DFT results

formula, symmetry, system, theory, remark, result
amorphous InGaZnO4 with a low mass density of 4.75 g cm⁻³, -, "O atom (neighbours Ga at 1.83 Å (which has 4 O), Ga at 1.96 Å (5 O), In at 2.10 Å (6 O)), sample 6, generated by quenching, no defect introduced, smeared by 1 eV, energy axis anchored to the peak position measured for ZnO", r2SCAN with half a core hole, such values missed their lab check; a learned potential made the glass, O K-edge absorption threshold (taken at a cross-section of 0.25 Mb) 532.24 eV; normalized first moment of the O K-edge XAS spectrum over 528–548 eV 539.06 eV; O K-edge XANES peak energy (peak 1 of 3) 535.9 eV; energy of the 2nd of 3 peaks in the O K-edge XANES 538.9 eV; hν at O K-edge XAS peak 3 of 3 542.1 eV
"S-covered Ir(100) at a coverage of 3.4 S atoms/nm², starting from the clean surface", -, "reaction S(g) → S(surface), cell area 1.18 nm²", RPBE//r2SCAN+rVV10, r2SCAN+rVV10 missed its lab check, mean reaction energy between zero coverage and this coverage -5.37 eV
[Ga(C5H8NO2)(H2O)4]²⁺ dissolved in water, -, "octahedral, singlet, ligand bound by 1 amine N and 1 carboxyl O; ligand, in any protonation state: L-prolinate", ωB97M-V/SMD//B3LYP-D4 with 12 explicit outer waters, -, total outer-water charge (IAO) 0.59 e
the reaction Si3H8* → SiH3SiH2* + SiH3* on Si-terminated IrSi(011) (axes b < a < c) precovered with 2.5 CH2CHCH2 per nm², -, 1.57 nm² cell, RPBE//rev-vdW-DF2, "the layer rearranges into a higher form than its reference, and a lower one may exist; the path may rise further; only an estimate, as no saddle converged; further bonds break past the saddle", E_TS − E(separately adsorbed products) 3.51 eV; energy of the activated complex relative to the reactant in the gas phase 2.16 eV
HF2⁻ attack on a Ge(OH)F2-OGe(OH)3 cluster representing GeO2 with Ge–O bond rupture in aqueous medium, -, "1 M etchant, 3 more waters treated explicitly, associative channel, distinct from the lowest-lying path found", PBE0-D3(BJ)/SMD//B3LYP-D4, this method missed its lab check, largest free energy barrier at 25 °C measured from the reactants or any preceding minimum 34.2 kJ mol⁻¹
amorphous In-Ga-Zn oxide (In:Ga:Zn = 1:2:1), -, "O atom (bonded to 2 In, 1 Ga and 1 Zn at 1.89 to 2.32 Å), defect-free, quenched sample 7", r2SCAN with semicore states, such values missed their lab check; a learned potential made the glass, NQCC C_Q for ¹⁷O 2.82 MHz
gas-phase abstraction pathway from Ta(CH3)3Cl2 + OH to Ta(CH2)(CH3)2Cl2 + H2O, -, -, PBE0-D3(BJ)//ωB97X-D3(BJ), the same calculation in ωB97M-V missed its lab check on activation energies, activation enthalpy ΔH‡ at 298 K for the doublet pathway from isolated reactants -39.4 kJ mol⁻¹
Si, Fd-3m, "Hf interstitial at the Lomer dislocation, Burgers vector 1/2⟨110⟩, line along ⟨110⟩, glide plane (001), core structure: 5/7 ring, one defect per 15.4 Å of line", HSE06 on r2SCAN geometries, not checked against measurements; the crystal between the cell's cores is strongly sheared, "ground-state charge of the core-segregated defect with E_F at the middle of the band gap 0.00 e; lowest-formation-energy charge state in the bulk crystal, E_F at midgap 1 e; +1/0 charge-state transition energy at the dislocation core, referenced to the bulk valence band edge 0.33 eV; ε(+3/+2) − E_VBM in the bulk 0.07 eV; ε(+2/+1) − E_VBM in the bulk 0.25 eV; ε(+1/0) − E_VBM in the bulk 0.95 eV"
amorphous In-Zn oxide (In:Zn = 1:1), -, "O atom (bonded to 2 In and 2 Zn; 3.11 Å from the defect) at an O vacancy holding one H (charge +1; as H on metal; the missing O was bonded to 1 In and 2 Zn; nearest metals Zn at 1.7 Å, Zn at 1.9 Å, In at 2.2 Å, Zn at 3.3 Å and Zn at 3.5 Å)", r2SCAN meta-GGA, "not checked against measurements; a learned potential made the glass; without the cell's charged background, about 0.2 eV higher per unit of positive charge; with the core hole its sign may differ", "O 1s binding energy shift without final-state effects, relative to the O average in the defect-free film 0.50 eV; initial-state O 1s core-level binding energy shift relative to the same atom in the defect-free structure 0.10 eV"
Co, P63/mmc, "in tension along [10-11], other stresses relaxed", RPBE, -, true tensile stress at 7.5% strain 12.2 GPa
"defective anatase TiO2 (16 f.u. cell, 4 Ti → P, 1 Ti vacancy)", -, "most stable of the configurations tested, unstressed P1 structure, axes as in ideal anatase with a ≤ b, single-domain constant-strain values at 0 K", DFT-LDA, the same calculation in r2SCAN+rVV10 missed its lab check, "large-signal ε_r (E ∥ a, ±1 MV/cm) 26.8; a-axis polarisation induced by a field of 1 MV/cm in the less polarisable sense 2.26 μC cm⁻²; W_st (1 MV/cm, E ∥ a, stiffer sense) 1.12 J/cm³; P(1 MV/cm) − P(0) along a in the softer sense 2.30 μC cm⁻²; energy-storage density W at E = 1 MV/cm (E ∥ a, softer sense) 1.14 J/cm³"
ordered Ga0.125Al0.875N, Cm, "point defect K_Ga, ordered phase of the alloy", DD-RSH-CAM, -, "K–N nearest-neighbour bond length for charge -1 2.27 Å; off-center distance of the K dopant, charge state -1 0.18 Å; K–N nearest-neighbour bond length for charge -2 2.35 Å; off-center distance of the K dopant, charge state -2 0.12 Å"
reaction Rh(acac)3* → Rh(acac)2* + acac* on Rh(211) predosed with 0.6 CH3 per nm², -, "1.78 nm² cell, acac: acetylacetonate", r2SCAN+rVV10//rev-vdW-DF2, the same calculation in rev-vdW-DF2 missed its lab check on clean surfaces' barriers; the energy of spin polarization is rev-vdW-DF2's; DFT didn't follow the whole path; the slab's lower magnetic state isn't used; the clean surface's value is doubtful, "transition-state destabilization relative to the clean surface, both energies referenced to the gas (positive = less stable) 0.01 eV"
"Si substituting for C near the SiO2/4H-SiC interfaces on the (0001) and (000-1) faces, model 3", -, "3.0 Å from interface 2 toward the 4H-SiC bulk, C face (000-1) of 4H-SiC in contact with SiO2, Si-coordinated site, CN = 4", HSE06 hybrid DFT, one site in one model; this method missed its lab check, "optical charge-transition level from charge +1 to 0, relative to the 4H-SiC VBM 0.81 eV; lattice relaxation energy following the vertical +1 → 0 transition 0.42 eV; optical charge-transition level from charge 0 to +1, relative to the 4H-SiC VBM 0.05 eV; lattice relaxation energy following the vertical 0 → +1 transition 0.35 eV; ΔQ (+1/0) 1.1 amu^½ Å"
Al3Nb, I4/mmm, "one P atom captured by the Nb monovacancy, P in 8-fold Al coordination", r2SCAN+rVV10 on rescaled r2SCAN geometries, not checked against measurements, "interstitial P–vacancy binding energy without zero-point correction (positive = attractive) 3.78 eV; P–vacancy binding energy (relative to interstitial P, positive for attraction, with r2SCAN ZPE correction) 3.80 eV"
amorphous SiO2 slab bearing 1.4 free OH groups per square nanometer, -, "recoil ejection of Si(OH) from the surface, outward-normal kick to Si(OH) (3× Si-O surface bonds, Si at −1.05 Å relative to the highest atom), 1.45 nm² cell area, 0 K, one trajectory, 20.29 eV recoil, fragment comprising the kicked atoms and ligands that remained bound to them, less any that dissociated", r2SCAN molecular dynamics, a learned potential made the glass, magnetic moment within the departing fragment's atomic spheres at 5.77 fs 0.00 Bohr magnetons; magnetic moment within the departing fragment's atomic spheres at 11.57 fs 0.00 Bohr magnetons; magnetic moment within the departing fragment's atomic spheres at 18.46 fs 0.00 Bohr magnetons; magnetic moment within the departing fragment's atomic spheres at 27.92 fs 0.00 Bohr magnetons; magnetic moment within the departing fragment's atomic spheres at 39.55 fs 0.00 Bohr magnetons; magnetic moment within the departing fragment's atomic spheres at 57.46 fs 0.00 Bohr magnetons